Calculated properties

We ran r²SCAN+D3(BJ) on SSnTe (P2₁/c, no. 14) and found that its average distance d_avg from Sn to the 2 nearest atoms is 2.440 Å.